KSrMnRuO6 [F-43m]; r2SCAN; volume 11.3 Å³/atom